Computed values

When the zinc-blende InP(110) surface (#216) is calculated with r2SCAN+rVV10, the surface energy γ is 0.85 J m-2. In the lab, the (110) surface of InP (F-43m) shows a surface energy of 0.86 J/m² (single crystal, (110) face, indentation bend fracture).
When a (110) slab of Ba2PdAg intermetallic (#225) is calculated with r2SCAN, the surface energy γ is 0.48 J m-2.
We ran r2SCAN on the (201) surface of Ac2MgNi2 (P4/mbm) (no spin) and found that its surface energy γ is 0.82 J m-2.
When the cubic perovskite SrSiO3(211) surface (another cut) is calculated with r2SCAN+rVV10, the surface energy γ is 2.29 J m-2.